Simulation summary

[DFT-r2SCAN] MgHg3Se4 in P-43m: ρ = 6.798 g/cc, nearest-neighbor distance averaged over all atoms = 2.617 Å, unit-cell edge length a = 6.128 Å, average nearest-neighbor distance at the 4-coordinate Se site = 2.654 Å
[DFT-r2SCAN] fluorite CeO2, -3% isotropic strain within the (110) plane: ρ = 7.319 g/cc, nearest-neighbor distance averaged over all atoms = 2.291 Å, minimum distance from O to its nearest neighbors = 2.291 Å, distance from O to its farthest first-shell neighbor = 2.377 Å, relative change in the (110) interplanar spacing = 3.265 % [experiment: unstrained CeO2 (Fm-3m): density 7.22 g/cm³]
[DFT-PBEsol] Tl3SbSe3 in R3m: ρ = 7.943 g/cc, nearest-neighbor distance averaged over all atoms = 2.815 Å, unit-cell edge length a = 9.652 Å, cell length c = 7.554 Å, average nearest-neighbor distance at the 3-coordinate Sb site = 2.597 Å
[DFT-r2SCAN] CaGeAs2 in I-42d: ρ = 4.246 g/cc, nearest-neighbor distance averaged over all atoms = 2.549 Å, unit-cell edge length a = 6.907 Å, cell length c = 8.610 Å, average nearest-neighbor distance at the 4-coordinate Ca site = 2.970 Å
[DFT-r2SCAN] HfN in P63/mmc: ρ = 13.89 g/cc, unit-cell edge length a = 3.133 Å, average nearest-neighbor distance at the 6-coordinate Hf site = 2.259 Å [experiment: HfN (cubic, Fm-3m): density 13.84 g/cm³ (theoretical)]
[HSE06+D3] H5NF2 in Imm2: ρ = 1.395 g/cc, nearest-neighbor distance averaged over all atoms = 1.058 Å, unit-cell edge length a = 4.395 Å, unit-cell edge length b = 5.472 Å, cell length c = 5.647 Å, mean distance between the F site and its first-shell neighbors = 1.168 Å [experiment: H5NF2 (orthorhombic, Pmna): density 1.5 g/cm³]
[DFT-HSE06] K2CdSnS3Se in Cm: ρ = 3.435 g/cc, nearest-neighbor distance averaged over all atoms = 2.624 Å, unit-cell edge length a = 8.043 Å, unit-cell edge length b = 8.152 Å, cell length c = 7.430 Å, β (conventional cell) = 105.9 deg
[DFT-r2SCAN] ZrAgAu in I4mm: ρ = 11.68 g/cc, nearest-neighbor distance averaged over all atoms = 2.891 Å, unit-cell edge length a = 3.564 Å, cell length c = 8.865 Å, average nearest-neighbor distance at the 10-coordinate Zr site = 2.934 Å
[DFT-r2SCAN] SrRhSi6 in P4/mmm: ρ = 4.326 g/cc, nearest-neighbor distance averaged over all atoms = 2.553 Å, unit-cell edge length a = 4.393 Å, cell length c = 7.140 Å, mean distance between the Si site and its first-shell neighbors = 2.697 Å
[DFT-r2SCAN] LiBS2 in I-42d: ρ = 2.302 g/cc, nearest-neighbor distance averaged over all atoms = 2.059 Å, unit-cell edge length a = 5.365 Å, cell length c = 8.207 Å, average nearest-neighbor distance at the 4-coordinate Li site = 2.417 Å
[DFT-HSE06] MgZnSn2O6 in Imm2: ρ = 4.202 g/cc, nearest-neighbor distance averaged over all atoms = 1.955 Å, unit-cell edge length a = 5.875 Å, unit-cell edge length b = 6.387 Å, cell length c = 8.911 Å, mean separation ⟨d⟩ between zinc and its 5 closest neighbors = 2.074 Å
[r²SCAN+D3(BJ)] HfSSe in P3m1: ρ = 6.756 g/cc, nearest-neighbor distance averaged over all atoms = 2.612 Å, unit-cell edge length a = 3.588 Å, cell length c = 25.52 Å, average nearest-neighbor distance at the 6-coordinate Hf site = 2.623 Å
[DFT-r2SCAN] In3AlAs4 in P-4m2: ρ = 5.169 g/cc, nearest-neighbor distance averaged over all atoms = 2.579 Å, unit-cell edge length a = 4.239 Å, cell length c = 12.00 Å, average nearest-neighbor distance at the 4-coordinate As site = 2.598 Å
[DFT-r2SCAN] LuCuSe2 in Pnma: ρ = 7.348 g/cc, nearest-neighbor distance averaged over all atoms = 2.499 Å, unit-cell edge length a = 13.70 Å, unit-cell edge length b = 4.036 Å, cell length c = 6.482 Å, average nearest-neighbor distance at the 9-coordinate Lu site = 3.001 Å [experiment: LuCuSe2 (trigonal, P-3): density 7.35 g/cm³ (X-ray)]
[DFT-r2SCAN] NaC in P-62m: ρ = 1.791 g/cc, nearest-neighbor distance averaged over all atoms = 1.958 Å, unit-cell edge length a = 6.672 Å, cell length c = 5.051 Å, average nearest-neighbor distance at the 6-coordinate Na site = 2.677 Å [experiment: NaC (tetragonal, I41/acd): density 1.575 g/cm³]
[r²SCAN+D3(BJ)] Au2InGaTe4 in P1: ρ = 7.394 g/cc, nearest-neighbor distance averaged over all atoms = 2.614 Å, unit-cell edge length a = 4.391 Å, unit-cell edge length b = 7.665 Å, mean separation ⟨d⟩ between gallium and its 5 closest neighbors = 2.615 Å, mean separation ⟨d⟩ between indium and its 5 closest neighbors = 2.896 Å
[DFT-r2SCAN] SiO2 in I-42d: ρ = 2.232 g/cc, nearest-neighbor distance averaged over all atoms = 1.613 Å, unit-cell edge length a = 4.945 Å, cell length c = 7.313 Å, shortest distance between silicon and a neighbouring atom = 1.613 Å [experiment: a = 5.07, c = 7.17 Å (β-cristobalite); SiO2 (hexagonal quartz-like): density 2.65 g/cm³]
[DFT-r2SCAN] Ag4CaSb2 in R-3m: ρ = 7.586 g/cc, nearest-neighbor distance averaged over all atoms = 2.880 Å, unit-cell edge length a = 4.716 Å, cell length c = 24.38 Å, mean distance between the Ag site and its first-shell neighbors = 2.982 Å
[DFT-r2SCAN] K2NaLiSSe in Pmm2: ρ = 2.395 g/cc, nearest-neighbor distance averaged over all atoms = 2.902 Å, mean separation ⟨d⟩ between lithium and its 4 closest neighbors = 2.736 Å, mean separation ⟨d⟩ between sodium and its 4 closest neighbors = 2.736 Å
[DFT-r2SCAN] Zn2PtAg in P4/mmm: ρ = 12.07 g/cc, nearest-neighbor distance averaged over all atoms = 2.695 Å, unit-cell edge length a = 2.829 Å, cell length c = 7.456 Å, average nearest-neighbor distance at the 13-coordinate Zn site = 2.823 Å
[DFT-PBEsol] NiAl4 in I4/mmm: ρ = 3.833 g/cc, nearest-neighbor distance averaged over all atoms = 2.600 Å, unit-cell edge length a = 2.774 Å, cell length c = 18.76 Å, average nearest-neighbor distance at the 12-coordinate Ni site = 2.581 Å
[DFT-r2SCAN] In2AlGaTe4 in I-42m: ρ = 5.562 g/cc, nearest-neighbor distance averaged over all atoms = 2.775 Å, unit-cell edge length a = 8.802 Å, cell length c = 6.448 Å, average nearest-neighbor distance at the 2-coordinate Te site = 2.628 Å
[DFT-r2SCAN] VHfCN in I4_1md: ρ = 10.03 g/cc, nearest-neighbor distance averaged over all atoms = 2.119 Å, unit-cell edge length a = 4.391 Å, cell length c = 8.773 Å, average nearest-neighbor distance at the 6-coordinate Hf site = 2.206 Å
[DFT-r2SCAN] PtCdF6 in R-3: ρ = 6.343 g/cc, nearest-neighbor distance averaged over all atoms = 1.979 Å, unit-cell edge length a = 5.105 Å, cell length c = 14.66 Å, average nearest-neighbor distance at the 6-coordinate Cd site = 2.231 Å [experiment: density 6.28 g/cm³ (LiSbF6 type, powder), a = 5.12, c = 14.62 Å (LiSbF6 type, powder)]
[DFT-PBEsol] CrPb2 in P6_422: ρ = 10.52 g/cc, nearest-neighbor distance averaged over all atoms = 3.159 Å, unit-cell edge length a = 5.542 Å, cell length c = 8.305 Å, average nearest-neighbor distance at the 10-coordinate Pb site = 3.201 Å
[DFT-r2SCAN] HfV3N4 in I4/mmm: ρ = 8.470 g/cc, nearest-neighbor distance averaged over all atoms = 2.085 Å, unit-cell edge length a = 4.248 Å, cell length c = 8.414 Å, average nearest-neighbor distance at the 6-coordinate V site = 2.111 Å
[DFT-r2SCAN] CoPtSi in F-43m: ρ = 11.47 g/cc, nearest-neighbor distance averaged over all atoms = 2.367 Å, unit-cell edge length a = 5.467 Å, average nearest-neighbor distance at the 4-coordinate Co site = 2.367 Å
[DFT-r2SCAN] PtGaAl2 in Cmcm: ρ = 8.027 g/cc, nearest-neighbor distance averaged over all atoms = 2.565 Å, unit-cell edge length a = 3.766 Å, unit-cell edge length b = 8.911 Å, cell length c = 7.861 Å, average nearest-neighbor distance at the 9-coordinate Pt site = 2.608 Å
[DFT-r2SCAN] Ga2AsBi in I-42d: ρ = 6.514 g/cc, nearest-neighbor distance averaged over all atoms = 2.542 Å, unit-cell edge length a = 6.016 Å, cell length c = 11.93 Å, mean separation ⟨d⟩ between arsenic and its 4 closest neighbors = 2.481 Å
[DFT-r2SCAN] RhIrNi2Al4 in Pmm2: ρ = 8.559 g/cc, nearest-neighbor distance averaged over all atoms = 2.501 Å, unit-cell edge length a = 2.911 Å, unit-cell edge length b = 4.169 Å, cell length c = 8.321 Å, average nearest-neighbor distance at the 14-coordinate Rh site = 2.724 Å
[DFT-r2SCAN] TiAgZn in P-6m2: ρ = 7.719 g/cc, nearest-neighbor distance averaged over all atoms = 2.636 Å, unit-cell edge length a = 4.488 Å, cell length c = 2.727 Å, average nearest-neighbor distance at the 14-coordinate Ti site = 2.899 Å
[DFT-PBEsol] MgMoAu2 in P4/mmm: ρ = 13.07 g/cc, nearest-neighbor distance averaged over all atoms = 2.833 Å, unit-cell edge length a = 2.833 Å, cell length c = 8.140 Å, average nearest-neighbor distance at the 12-coordinate Au site = 2.848 Å